First-principles data

A vacancy of O in rutile SnO2 (P42/mnm) (charge +1, spin 1/2, about C2v symmetry, nucleus: Sn with 5 O at 2.01 to 2.06 Å, with the most spin, mean of 2 alike) was studied in DFT-HSE06 (remark: the isotropic part lacks core polarization), where its isotropic component of the tin-119 hyperfine tensor equals -2672 MHz and its axial component b of the tin-119 hyperfine tensor (A∥ = A_iso + 2b) equals -70.6 MHz.